Simulation summary

Formula  Space group  Method  Remark  ΔH_mix relative to Rb2SrZn2S4 (C2/m) and Rb2SrZn2Se4 (C2/m) [meV/atom]
Rb2SrZn2Se2S2  Cm  WC  doubtful: it includes the strain energy of another functional's geometry  4.270